DFT results

clean W(110) surface, reaction SiMe2(NMe2)2 → SiMe2(NMe2)* + NMe2* (SiMe2(NMe2)2 = bis(dimethylamino)dimethylsilane), 1.13 nm² supercell
functional: optB88-vdW//r2SCAN+rVV10
remark: r2SCAN+rVV10 missed its lab check on barriers; crowded by its periodic images
activation barrier (from the adsorbed state): 0.38 eV
transition-state energy (relative to the separated reactants): -1.23 eV

cubic NbC in Fm-3m, No. 225, Co impurity, chemical-potential range limited by precipitation of the pure elements or by vacancies forming spontaneously, without other compounds as competing phases
functional: r2SCAN
remark: not checked against measurements; this route is in doubt
equilibrium activation energy of diffusion as an interstitial, from its most stable site (Nb-rich): 4.00 eV
equilibrium activation energy of diffusion as an interstitial, from its most stable site (C-rich): 4.06 eV

wurtzite GaN with Mg on 2.08% of the cation sites and O on 2.08% of the anion sites, stress-free, one quasi-random Ga47MgN47O cell
functional: r2SCAN+rVV10
remark: not checked against measurements
longitudinal sound speed along c at open circuit: 8.13 km/s

Ni(CH3N(CH3)CH2C(CH3)O) adsorbed on Ni-terminated δ-Ni2Si(100) (axes b < a < c)
functional: optB88-vdW//rev-vdW-DF2
remark: the same calculation in rev-vdW-DF2 missed its lab check
formation energy (against Ni(s), CH4(g), H2O(g), NH3(g) and H2(g)): 3.25 eV

a-SiO2 (1.4 free OH nm⁻²), etch step (*O)3Si(OH) + HF(g) → (*O)2SiF(OH) + *OH (HF breaking the Si-O back bond), initial coordination shell of the reacting Si: 4 O at 1.62, 1.63, 1.65 and 1.66 Å, scissile bond 1.66 Å, supercell area 1.45 nm²
functional: RPBE//r2SCAN+rVV10
remark: not checked against measurements; one patch of a glass that a learned potential made; one site of one small amorphous model; the surface is metastable, as it has a lower form
adsorption energy before reaction (negative if bound): -0.11 eV
reaction energy (from the separated reactants to the product): -1.37 eV
reaction energy (from the separated reactants to the product, at the best site found): -1.40 eV

Cl atom loss from gas-phase MoClBr2⁻ to give MoBr2⁻
functional: ωB97M-V//ωB97X-D3(BJ)
remark: not checked against measurements
dissociation energy at 0 K: 3.99 eV

the reaction AlH(CH3)Cl* → AlHCl* + CH3* on Al/Ir-terminated IrAl(110)
functional: harmonic transition-state theory on r2SCAN+rVV10//rev-vdW-DF2
remark: the same calculation in rev-vdW-DF2 missed its lab check on barriers
log10 of the reaction probability per collision from the gas (300 °C): 0.0

MoO2Br2 adsorbed on Mo(110) already carrying 8.0 O adatoms per square nanometre, surface cell area 1.12 nm²
functional: optB88-vdW//rev-vdW-DF2
remark: the same calculation in rev-vdW-DF2 missed its lab check on clean surfaces; the layer rearranges into a higher form than its reference, and a lower one may exist; it may split as it lands
adsorption energy (negative if bound): -3.63 eV
change in adsorption energy from the clean surface (positive if weaker): 1.74 eV

reaction Ir(CH2CHCHCH2)(Cp)* → Ir(CH2CHCHCH2)* + (Cp)* on Ir(111)
functional: RPBE//rev-vdW-DF2
remark: this method puts whole depositions too far uphill
reaction energy (each species adsorbed separately): -2.20 eV

bare (001) surface of monoclinic WO3, ligand transfer O* + SF4 → O-SF3* + F*, which hands F to a top W atom (originally bonded to 5 O), 1.08 nm² surface cell
functional: RPBE//r2SCAN+rVV10
remark: not checked against measurements
adsorption energy before reaction (negative if bound): 0.16 eV
reaction energy (from the separated reactants to the product): 0.79 eV
reaction energy (from the separated reactants to the product, at the best site found): 0.77 eV

amorphous phase of In-Ga-Zn-O with 3:1:1 cation stoichiometry, In atom (bonded to 6 O at 2.08 to 2.32 Å), melt-quench model no. 4, without defects
functional: LAK on r2SCAN geometries
remark: such values missed their lab check, which had only other elements; a learned potential made the glass
quadrupole coupling C_Q of ¹¹⁵In: 178 MHz

amorphous In-Ga-Zn oxide (In:Ga:Zn = 4:2:3), O atom (bonded to 1 In and 3 Zn; 3.28 Å from the defect) at an O vacancy holding one H (charge +1; as H on metal; the missing O was bonded to 1 In, 1 Ga and 1 Zn; nearest metals Ga at 1.9 Å, Zn at 2.3 Å, In at 2.6 Å, Zn at 3.0 Å and In at 3.5 Å)
functional: r2SCAN
remark: such values missed their lab check; a learned potential made the glass
quadrupole coupling C_Q of ¹⁷O: -0.93 MHz
field-gradient asymmetry η: 0.88

nitrogen-deficient layered hexagonal Al0.67Sc0.33N (no buckling allowed) with Be at a cation fraction of 18.8% compensated by vacancies at 6.25% of the nitrogen positions, fully relaxed, single Al23Sc16Be9N45 SQS
functional: PBEsol
remark: not checked against measurements
lattice constant a: 3.409 Å
lattice constant c: 4.232 Å

sinoite (Si2N2O), Va_O center, N↑ − N↓ equivalent to 0 μB at q = 0 and 1 μB at q = -1
functional: HISS
remark: such values missed their lab check
vertical photoionization energy (electron release from charge -1): 2.17 eV
vertical emission energy if radiative (hole capture at charge -1): 5.25 eV
vertical photoionization energy (hole release from charge 0): 7.42 eV

amorphous In-Ga-Zn oxide (In:Ga:Zn = 2:1:3), Zn atom (neighbours O at 1.91, 1.97 and 2.00 Å; nearest metal Zn at 2.86 Å; 2.16 Å from the defect) at an O vacancy (charge +1; the missing O was bonded to 1 In, 1 Ga and 2 Zn; nearest metals Ga at 1.8 Å, Zn at 2.2 Å, Zn at 2.3 Å, In at 2.5 Å and Zn at 3.5 Å)
functional: r2SCAN
remark: a learned potential made the glass; this form is never the stable one in HSE06
net s spin on the atom (in its PAW sphere): 0.006 electrons
net p spin on the atom (in its PAW sphere): 0.010 electrons
net d spin on the atom (in its PAW sphere): 0.007 electrons

COS(ads) on a-Al2O3, OH site density 7.2 /nm², molecular adsorption, coverage 0.90 nm⁻²
functional: rev-vdW-DF2//r2SCAN+rVV10
remark: not checked against measurements; one small patch, and a learned potential made the glass; the surface is metastable, as it has a lower form
adsorption energy (negative if bound): -0.38 eV

conversion of singlet octahedral [AlCl2(OH)(H2O)3] to singlet trigonal bipyramidal [AlCl2(OH)(H2O)2] in aqueous solution, stoichiometry completed with H₂O(l)
functional: ωB97M-V/SMD//B3LYP-D4 with no outer waters
remark: not checked against measurements
standard Gibbs energy change at 25 °C: -2.6 kJ/mol

bare GaAs(110), reaction SiMe3(NMe2) → SiMe3* + NMe2* (dissociative adsorption), 1.35 nm² cell
functional: r2SCAN+rVV10
Bader charge of the reacting Ga atom at the transition state: 0.93 e
Bader charge of the reacting As atom at the transition state: -0.82 e
Bader charge of the reacting Si atom at the transition state: 2.68 e
Bader charge of the reacting N atom at the transition state: -1.27 e

dissociation step *Si(CH3)2(CHCH2) → *Si(CH3)(CHCH2) + *CH3 on the Al-terminated (001) facet of theta-phase CuAl2
functional: harmonic transition-state theory on rev-vdW-DF2
remark: this method missed its lab check on barriers
log10 of the forward rate constant in s⁻¹ (200 °C): 2.3
log10 of the forward rate constant in s⁻¹ (300 °C): 4.2
log10 of the forward rate constant in s⁻¹ (400 °C): 5.5
log10 of the backward rate constant in s⁻¹ (300 °C, per site at unit coverages): 3.1

Mo–Pd pair (neutral atoms, isolated), lowest-energy state found, separate α and β spatial orbitals
functional: scalar-relativistic r2SCAN
expectation value of S² (0.7 Å apart): 6.10
expectation value of S² (0.8 Å apart): 6.06
expectation value of S² (0.9 Å apart): 6.06
expectation value of S² (1 Å apart): 6.06
expectation value of S² (1.1 Å apart): 6.05
expectation value of S² (1.2 Å apart): 2.00

L12 ScAl3, Au_Sc center
functional: RPBE
remark: not checked against measurements
lowest principal value of the elastic dipole (positive if it expands the crystal): 1.6 eV
middle principal value of the elastic dipole (positive if it expands the crystal): 1.6 eV
highest principal value of the elastic dipole (positive if it expands the crystal): 3.1 eV

amorphous phase of In-Ga-Zn-O with 1:3:2 cation stoichiometry, In atom (bonded to 5 O; 3.19 Å from the defect) at interstitial H (charge -1; as a hydroxyl; nearest metals Ga at 2.4 Å, Zn at 2.7 Å, Ga at 2.9 Å, In at 3.1 Å and In at 3.2 Å)
functional: HSE06 on r2SCAN geometries
remark: such values missed their lab check, which had only other elements; a learned potential made the glass; metals trap two of the electrons, and in HSE06 such forms are almost never as stable as charge +1; includes a lasting rearrangement of the glass
quadrupole coupling C_Q of ¹¹⁵In: -124 MHz

gas-phase reaction Sn(OMe)4 + H2S → Sn(OMe)3(SH) + MeOH
functional: transition-state theory on PBE0-D3(BJ)
remark: not checked against measurements; the reactants first form a complex; the barrier from the reactants' complex may be much higher
log10 of the rate per molecule in s⁻¹ under 100 Pa of the co-reactant (200 °C): 3.4
log10 of the rate per molecule in s⁻¹ under 100 Pa of the co-reactant (300 °C): 3.2
log10 of the rate per molecule in s⁻¹ under 100 Pa of the co-reactant (400 °C): 3.0

amorphous Si3N4 with 4.3 NH2 and 4.3 NH per nm², reaction [C2H2N3]* + Ru(tmm)(CO)3 → [C2H2N3]Ru(tmm)(CO)2* + CO (Ru(tmm)(CO)3 = tricarbonyl(trimethylenemethane)ruthenium) at a full inhibitor layer of 1,2,4-triazole (bound by triazole + NH2* → C2H2N3* + NH3; 3.4 per nm²), less one molecule per cell,, 1.16 nm² cell, gas at 10 Pa
functional: transition-state theory on HSE06-D3(BJ)//r2SCAN+rVV10
remark: not checked against measurements; from a constrained structure, not a true saddle; its edge-sharing tetrahedra may be unusually reactive; one patch of a glass that a learned potential made; the separated products may be too high; the slab has a lower form; with estimated vibrations
log10 of the net rate per site in s⁻¹, ignoring competing reactions (150 °C): -5.0
log10 of the net rate per site in s⁻¹, ignoring competing reactions (250 °C): -4.1
log10 of the net rate per site in s⁻¹, ignoring competing reactions (350 °C): -3.4